First-principles data

Calculations on a 2-atom Ru cluster on graphene (lowest form found, unreacted with the surface) with r2SCAN+rVV10 (remark: this method missed its lab check) yield an E<sub>b</sub> = [n E<sub>adatom</sub>/slab − E<sub>cluster</sub>/slab − (n − 1) E<sub>slab</sub>]/n of 0.82 eV, a detachment energy of one atom to an isolated adatom of 1.64 eV, a formation energy per atom relative to the bulk metal of 4.45 eV and an E<sub>b</sub> = (E<sub>slab</sub> + n E<sub>atom</sub> − E<sub>cluster</sub>/slab)/n of 2.22 eV.
With RPBE, we obtain for Zn2 cluster on W(110) (lowest form found, unreacted with the surface) (remark: the same calculation in r2SCAN+rVV10 missed its lab check) an E<sub>b</sub> = [n E<sub>adatom</sub>/slab − E<sub>cluster</sub>/slab − (n − 1) E<sub>slab</sub>]/n of 0.04 eV, a detachment energy of one atom to an isolated adatom of 0.07 eV, a formation energy per atom relative to the bulk metal of -0.43 eV and an E<sub>b</sub> = (E<sub>slab</sub> + n E<sub>atom</sub> − E<sub>cluster</sub>/slab)/n of 1.17 eV.
With RPBE, we obtain for Rh_5/TiN(111)-Ti (clean surface, Ti-terminated) (lowest form found, unreacted with the surface) (remark: the same calculation in r2SCAN+rVV10 missed its lab check; a larger cell may hold a lower, longer shape; the program warned about an electronic state; the slab's magnetism may be an artefact) an E<sub>b</sub> = [n E<sub>adatom</sub>/slab − E<sub>cluster</sub>/slab − (n − 1) E<sub>slab</sub>]/n of 0.09 eV and a detachment energy of one atom to an isolated adatom of 0.10 eV.
Calculations on a 3-atom Co cluster on the bare GaN(10-10) surface (lowest form found, unreacted with the surface) with PBEsol (remark: the same calculation in r2SCAN+rVV10 missed its lab check; a much lower form may have been missed) yield an E<sub>b</sub> = [n E<sub>adatom</sub>/slab − E<sub>cluster</sub>/slab − (n − 1) E<sub>slab</sub>]/n of 1.21 eV, a detachment energy of one atom to an isolated adatom of 1.56 eV, a formation energy per atom relative to the bulk metal of 1.77 eV and an E<sub>b</sub> = (E<sub>slab</sub> + n E<sub>atom</sub> − E<sub>cluster</sub>/slab)/n of 4.05 eV.
With PBEsol, we obtain for a 2-atom Al cluster on bare WC(0001), ending in W (lowest form found, unreacted with the surface) (remark: the same calculation in r2SCAN+rVV10 missed its lab check) an E<sub>b</sub> = [n E<sub>adatom</sub>/slab − E<sub>cluster</sub>/slab − (n − 1) E<sub>slab</sub>]/n of 0.47 eV, a detachment energy of one atom to an isolated adatom of 0.95 eV, a formation energy per atom relative to the bulk metal of -0.10 eV and an E<sub>b</sub> = (E<sub>slab</sub> + n E<sub>atom</sub> − E<sub>cluster</sub>/slab)/n of 3.91 eV.
Calculations on supported Au_3 cluster on bare β-phase Mo<sub>2</sub>N(001) (lowest form found, unreacted with the surface) with PBEsol (remark: the same calculation in r2SCAN+rVV10 missed its lab check; the flat form isn't level) yield an E<sub>b</sub> = [n E<sub>adatom</sub>/slab − E<sub>cluster</sub>/slab − (n − 1) E<sub>slab</sub>]/n of -0.20 eV, a detachment energy of one atom to an isolated adatom of 1.20 eV, a formation energy per atom relative to the bulk metal of -0.04 eV and an E<sub>b</sub> = (E<sub>slab</sub> + n E<sub>atom</sub> − E<sub>cluster</sub>/slab)/n of 3.77 eV.
With r2SCAN+rVV10, we obtain for Cu4 cluster on Ru(0001) (lowest form found, unreacted with the surface) (remark: this method missed its lab check; the program warned about an electronic state) an E<sub>b</sub> = [n E<sub>adatom</sub>/slab − E<sub>cluster</sub>/slab − (n − 1) E<sub>slab</sub>]/n of 0.25 eV and a detachment energy of one atom to an isolated adatom of 0.36 eV.
With PBEsol, we obtain for a 2-atom Au cluster on Ir(111) (lowest form found, unreacted with the surface) (remark: the same calculation in r2SCAN+rVV10 missed its lab check) an E<sub>b</sub> = [n E<sub>adatom</sub>/slab − E<sub>cluster</sub>/slab − (n − 1) E<sub>slab</sub>]/n of 0.09 eV, a detachment energy of one atom to an isolated adatom of 0.18 eV, a formation energy per atom relative to the bulk metal of 0.28 eV and an E<sub>b</sub> = (E<sub>slab</sub> + n E<sub>atom</sub> − E<sub>cluster</sub>/slab)/n of 3.45 eV.
Calculations on a 4-atom Au cluster on the bare TaC(100) surface (lowest form found, unreacted with the surface) with RPBE (remark: the same calculation in r2SCAN+rVV10 missed its lab check; a larger cell may hold a lower, longer shape) yield an E<sub>b</sub> = [n E<sub>adatom</sub>/slab − E<sub>cluster</sub>/slab − (n − 1) E<sub>slab</sub>]/n of 0.16 eV, a detachment energy of one atom to an isolated adatom of 0.52 eV, a formation energy per atom relative to the bulk metal of 0.23 eV, an E<sub>b</sub> = (E<sub>slab</sub> + n E<sub>atom</sub> − E<sub>cluster</sub>/slab)/n of 2.23 eV and a splitting energy into 2-atom + 2-atom adsorbed clusters of 0.48 eV.
Calculations on a 6-atom In cluster on α-cristobalite SiO2(101) with 4.9 single silanols per nm² (lowest form found, unreacted with the surface) with HSE06+D3(BJ)//r2SCAN+rVV10 (remark: the same calculation in r2SCAN+rVV10 missed its lab check) yield an E<sub>b</sub> = [n E<sub>adatom</sub>/slab − E<sub>cluster</sub>/slab − (n − 1) E<sub>slab</sub>]/n of 0.95 eV and an E<sub>b</sub> = (E<sub>slab</sub> + n E<sub>atom</sub> − E<sub>cluster</sub>/slab)/n of 1.71 eV.
Calculations on a 2-atom In cluster on Cu(111) (lowest form found, unreacted with the surface) with RPBE (remark: the same calculation in r2SCAN+rVV10 missed its lab check) yield an E<sub>b</sub> = [n E<sub>adatom</sub>/slab − E<sub>cluster</sub>/slab − (n − 1) E<sub>slab</sub>]/n of -0.03 eV, a detachment energy of one atom to an isolated adatom of -0.06 eV and an E<sub>b</sub> = (E<sub>slab</sub> + n E<sub>atom</sub> − E<sub>cluster</sub>/slab)/n of 2.14 eV.
Calculations on Rh4 cluster on Ta(110) (lowest form found, unreacted with the surface) with PBEsol (remark: the same calculation in r2SCAN+rVV10 missed its lab check) yield an E<sub>b</sub> = [n E<sub>adatom</sub>/slab − E<sub>cluster</sub>/slab − (n − 1) E<sub>slab</sub>]/n of 0.00 eV, a detachment energy of one atom to an isolated adatom of 0.05 eV, a formation energy per atom relative to the bulk metal of -0.73 eV, an E<sub>b</sub> = (E<sub>slab</sub> + n E<sub>atom</sub> − E<sub>cluster</sub>/slab)/n of 7.41 eV and a splitting energy into 2-atom + 2-atom adsorbed clusters of 0.21 eV.
With PBEsol, we obtain for a 1T-HfS<sub>2</sub>-monolayer-supported Ag6 cluster (lowest form found, unreacted with the surface) (remark: the same calculation in r2SCAN+rVV10 missed its lab check) an E<sub>b</sub> = [n E<sub>adatom</sub>/slab − E<sub>cluster</sub>/slab − (n − 1) E<sub>slab</sub>]/n of 0.39 eV, a detachment energy of one atom to an isolated adatom of 0.88 eV, a formation energy per atom relative to the bulk metal of 1.01 eV, an E<sub>b</sub> = (E<sub>slab</sub> + n E<sub>atom</sub> − E<sub>cluster</sub>/slab)/n of 2.08 eV, a splitting energy into 4-atom + 2-atom adsorbed clusters of 1.34 eV and a splitting energy into 3-atom + 3-atom adsorbed clusters of 0.83 eV.
Calculations on a 2-atom Co cluster on the bare RuO<sub>2</sub>(110) surface (lowest form found, unreacted with the surface) with r2SCAN+rVV10 (remark: this method missed its lab check; rests on an intact structure that is metastable against reacting with the surface; the slab's magnetism may be an artefact) yield an E<sub>b</sub> = [n E<sub>adatom</sub>/slab − E<sub>cluster</sub>/slab − (n − 1) E<sub>slab</sub>]/n of 0.11 eV, a detachment energy of one atom to an isolated adatom of 0.22 eV and an E<sub>b</sub> = (E<sub>slab</sub> + n E<sub>atom</sub> − E<sub>cluster</sub>/slab)/n of 3.77 eV.
Calculations on W_5 on single-layer MoSe<sub>2</sub> (lowest form found, unreacted with the surface) with rev-vdW-DF2 (remark: the same calculation in r2SCAN+rVV10 missed its lab check; rests on an intact structure that is metastable against reacting with the surface) yield an E<sub>b</sub> = [n E<sub>adatom</sub>/slab − E<sub>cluster</sub>/slab − (n − 1) E<sub>slab</sub>]/n of 3.54 eV, a detachment energy of one atom to an isolated adatom of 4.48 eV and a splitting energy into 3-atom + 2-atom adsorbed clusters of 6.08 eV.
With HSE06+D3(BJ)//r2SCAN+rVV10, we obtain for an adsorbed nickel cluster of 4 atoms on clean monoclinic HfO<sub>2</sub>(-111) (lowest form found, unreacted with the surface) (remark: the same calculation in r2SCAN+rVV10 missed its lab check; rests on an intact structure that is metastable against reacting with the surface) an E<sub>b</sub> = [n E<sub>adatom</sub>/slab − E<sub>cluster</sub>/slab − (n − 1) E<sub>slab</sub>]/n of 0.79 eV.
With rev-vdW-DF2, we obtain for W_4/α-Al<sub>2</sub>O<sub>3</sub>(0001) (clean surface) (lowest form found, unreacted with the surface) (remark: the same calculation in r2SCAN+rVV10 missed its lab check) an E<sub>b</sub> = [n E<sub>adatom</sub>/slab − E<sub>cluster</sub>/slab − (n − 1) E<sub>slab</sub>]/n of 3.12 eV, a detachment energy of one atom to an isolated adatom of 4.47 eV, a formation energy per atom relative to the bulk metal of 3.09 eV, an E<sub>b</sub> = (E<sub>slab</sub> + n E<sub>atom</sub> − E<sub>cluster</sub>/slab)/n of 5.64 eV and a splitting energy into 2-atom + 2-atom adsorbed clusters of 5.55 eV.
Calculations on an adsorbed Mo 6-mer on clean rutile-type TiO<sub>2</sub>(110) (lowest form found, unreacted with the surface) with PBEsol (remark: the same calculation in r2SCAN+rVV10 missed its lab check; depends on the slab's thickness) yield an E<sub>b</sub> = [n E<sub>adatom</sub>/slab − E<sub>cluster</sub>/slab − (n − 1) E<sub>slab</sub>]/n of 2.01 eV, a detachment energy of one atom to an isolated adatom of 1.94 eV, a formation energy per atom relative to the bulk metal of 1.94 eV, an E<sub>b</sub> = (E<sub>slab</sub> + n E<sub>atom</sub> − E<sub>cluster</sub>/slab)/n of 5.18 eV, a splitting energy into 4-atom + 2-atom adsorbed clusters of 2.97 eV and a splitting energy into 3-atom + 3-atom adsorbed clusters of 3.88 eV.
With r2SCAN+rVV10, we obtain for a 5-atom Sn cluster on bare MgO(100) (lowest form found, unreacted with the surface) (remark: this method missed its lab check) an E<sub>b</sub> = [n E<sub>adatom</sub>/slab − E<sub>cluster</sub>/slab − (n − 1) E<sub>slab</sub>]/n of 1.26 eV, a detachment energy of one atom to an isolated adatom of 1.32 eV, an E<sub>b</sub> = (E<sub>slab</sub> + n E<sub>atom</sub> − E<sub>cluster</sub>/slab)/n of 2.77 eV and a splitting energy into 3-atom + 2-atom adsorbed clusters of 1.79 eV.
Calculations on Rh_2/Si(100)-p(2×2), clean, asymmetric dimers (lowest form found, including any reaction with the surface) with r2SCAN+rVV10 (remark: this method missed its lab check; an atom lies within the surface; includes the cost of raising sunken adatoms to the surface; it reacts with the surface, and a lower structure may well be missing) yield an E<sub>b</sub> = [n E<sub>adatom</sub>/slab − E<sub>cluster</sub>/slab − (n − 1) E<sub>slab</sub>]/n of 0.16 eV.
With PBEsol, we obtain for a 2-atom Ta cluster on bare θ-TaN(0001), ending in Ta (lowest form found, unreacted with the surface) (remark: the same calculation in r2SCAN+rVV10 missed its lab check) an E<sub>b</sub> = [n E<sub>adatom</sub>/slab − E<sub>cluster</sub>/slab − (n − 1) E<sub>slab</sub>]/n of 0.58 eV, a detachment energy of one atom to an isolated adatom of 1.16 eV, a formation energy per atom relative to the bulk metal of 1.00 eV and an E<sub>b</sub> = (E<sub>slab</sub> + n E<sub>atom</sub> − E<sub>cluster</sub>/slab)/n of 7.93 eV.
Calculations on a 4-atom Rh cluster on monolayer MoS2 (lowest form found, unreacted with the surface) with r2SCAN+rVV10 (remark: this method missed its lab check) yield an E<sub>b</sub> = [n E<sub>adatom</sub>/slab − E<sub>cluster</sub>/slab − (n − 1) E<sub>slab</sub>]/n of 0.69 eV, a formation energy per atom relative to the bulk metal of 2.12 eV, an E<sub>b</sub> = (E<sub>slab</sub> + n E<sub>atom</sub> − E<sub>cluster</sub>/slab)/n of 3.67 eV and a splitting energy into 2-atom + 2-atom adsorbed clusters of 1.43 eV.
Calculations on a 5-atom Co cluster on monolayer WS2 (lowest form found, unreacted with the surface) with r2SCAN+rVV10 (remark: this method missed its lab check) yield an E<sub>b</sub> = [n E<sub>adatom</sub>/slab − E<sub>cluster</sub>/slab − (n − 1) E<sub>slab</sub>]/n of 0.64 eV, a detachment energy of one atom to an isolated adatom of 0.75 eV and an E<sub>b</sub> = (E<sub>slab</sub> + n E<sub>atom</sub> − E<sub>cluster</sub>/slab)/n of 2.79 eV.
Calculations on a 2-atom Cu cluster on Pt(111) (lowest form found, unreacted with the surface) with r2SCAN+rVV10 (remark: this method missed its lab check; the program warned about an electronic state) yield an E<sub>b</sub> = [n E<sub>adatom</sub>/slab − E<sub>cluster</sub>/slab − (n − 1) E<sub>slab</sub>]/n of 0.04 eV, a detachment energy of one atom to an isolated adatom of 0.09 eV, a formation energy per atom relative to the bulk metal of 0.36 eV and an E<sub>b</sub> = (E<sub>slab</sub> + n E<sub>atom</sub> − E<sub>cluster</sub>/slab)/n of 3.77 eV.